r2SCAN run on monoclinic HfO2, Ta_Hf–Si_Hf pair, lowest-energy structure taken separately for each charge (remark: not checked against measurements) finished: relaxation volume (charge state -1, electron reservoir at the VBM) = 6.0 Å^3, relaxation volume for q = -1, EF at the CBM = 5.1 Å^3, change in formation energy per unit tensile biaxial strain in the (001) plane for charge state -1 with the Fermi level at the valence band maximum = 28 meV/%, strain coefficient of the formation energy for uniaxial stress along [100], tension positive, charge state q = -1, EF = VBM = -116 meV/%
r2SCAN run on HfO2 (polar orthorhombic Pca2₁) doped with Gd on 6.25% of the cation sublattice and charge-balanced by vacancies on 1.56% of O sites, on a (111) polar-phase template at -1% epitaxial strain, in its own energetically favored orientation, one Hf30Gd2O63 quasirandom configuration (remark: not checked against measurements) finished: shortest pseudocubic lattice parameter = 5.033 Å, length of the middle pseudocubic axis = 5.084 Å, longest cell edge in the pseudocubic setting = 5.239 Å
ωB97M-V//r2SCAN+rVV10 run on α-AlF3(01-12) at its sixfold-coordinated site, reaction Al(hfac)2* + F* → Al vacancy + AlF(hfac)2(g) at a top Al atom (originally bonded to 6 F), lateral cell area of 1.92 nm² (remark: not checked against measurements; a state may be metastable) finished: energy cost of releasing the etch product from the surface into the gas phase = 5.56 eV
HSE06 run on BN in F-43m, Mg on B's site next to a vacancy of N, charge -1, spin 1/2, about Cs symmetry, nucleus: B with 3 N at 1.52 to 1.61 Å, 2.75 Å from the atom with the most spin, mean of 2 alike (remark: in a test radical the isotropic part was over 25% off the all-electron value) finished: ¹¹B Fermi contact term A_iso = 47.3 MHz, axial part b of the boron-11 hyperfine tensor (where A∥ = a + 2b) = 5.84 MHz
HSE06 on r2SCAN geometries run on amorphous Ga-Zn oxide (Ga:Zn = 1:2), Zn atom (bonded to 4 O; 3.61 Å from the defect) at interstitial H (charge -1; as a hydroxyl; nearest metals Ga at 2.3 Å, Ga at 2.5 Å, Ga at 2.5 Å, Zn at 3.0 Å and Zn at 3.5 Å) (remark: such values missed their lab check; a learned potential made the glass; metals trap two of the electrons, and in HSE06 such forms are almost never as stable as charge +1) finished: ⁶⁷Zn C_Q = -14.1 MHz
HSE06 on r2SCAN geometries run on GaAlAs2 in the P-4m2 structure with 6.25% C occupancy of the As sublattice (1.4×10²¹ cm⁻³), ordered-alloy model without spin-orbit coupling, periodic arrangement of neutral dopant atoms, undoped bulk r2SCAN cell dimensions (remark: this method missed its lab check) finished: m_opt,c of the pristine host under rigid-band hole doping to the same carrier concentration = 0.493 m_e, optical mass for E ⊥ c in the rigid-band model of the undoped crystal at matched hole density = 0.495 m_e
RPBE//rev-vdW-DF2 run on HCN adsorbed on the Al/Co-terminated (110) surface of CoAl precovered with Al at 14.3 nm⁻², simulation cell of 0.91 nm² in the surface plane (remark: the same calculation in rev-vdW-DF2 missed its lab check on clean surfaces) finished: adsorption energy (negative values indicate binding) = -0.99 eV, E_ads − E_ads(clean surface), positive if weaker = 0.48 eV
PBEsol run on α-quartz SiO2(10-10) surface with 7.6 vicinal silanols/nm², band of the bend of OH bonded to Si (mixed with the Si-O stretch of OH bonded to Si; the higher in wavenumber of 2 such; one mode per cell) at the reacting site after the step O-H* + HfCl4 → O-HfCl3* + HCl, lateral cell size 1.3 nm² (remark: not checked against measurements; the product may have lower forms) finished: infrared band strength per cell for out-of-plane polarisation = 0.1 km/mol
r2SCAN with semicore states run on amorphous oxide with a metal composition of In:Ga:Zn = 3:2:1, O atom (bonded to 1 In, 1 Ga and 1 Zn at 1.83 to 2.15 Å), non-defective cell, melt-quench realization 3 (remark: such values missed their lab check; a learned potential made the glass) finished: ¹⁷O quadrupole coupling constant (C_Q) = 4.74 MHz
r2SCAN+rVV10 run on perovskite BaTiO3/BaZrO3 (111) superlattice, 3 and 1 cation planes in turn, stress-free, space group Cm (remark: not checked against measurements; functionals give different space groups) finished: max. O displacement from ideal site = 0.09 Å
LAK on r2SCAN geometries run on a-GaZnO (Ga:Zn = 1:5), O atom (bonded to 4 Zn; 2.86 Å from the defect) at interstitial H (charge +1; as a hydroxyl; nearest metals Zn at 2.5 Å, Zn at 2.5 Å, Ga at 2.7 Å, Zn at 2.9 Å and Zn at 3.3 Å) (remark: such values missed their lab check; a learned potential made the glass) finished: ¹⁷O quadrupole coupling constant (C_Q) = -1.26 MHz
HSE06 run on hydrogen interstitial near the heterointerface of an amorphous ZrO2 film on amorphous Al2O3, 4.2 Å from interface 2 in a-ZrO2, bonded to 1 O for q = +1 and to 2 Zr for q = -2 (remark: one site in one model; this method missed its lab check) finished: isotropic HFCC (91Zr) of the atom with the largest spin population, charge state -2 = 59.4 MHz